r2SCAN gives wurtzite Ge0.5Si0.5 (remark: signs depend on the cell's orientation) a piezoelectric strain coefficient (d15) of -0.2 pC/N, a piezoelectric strain coefficient (d31) of -0.1 pC/N and a piezoelectric strain coefficient (d33) of 0.1 pC/N.
r2SCAN+rVV10 and r2SCAN predicts that monoclinic indium(III) selenide (In2Se3) [Cc] (remark: signs depend on the cell's orientation) has a piezoelectric strain coefficient (d31) of -2.2 pC/N, a piezoelectric strain coefficient (d32) of -2.3 pC/N, a piezoelectric strain coefficient (d33) of 3.8 pC/N and a piezoelectric strain coefficient (d35) of 1.4 pC/N.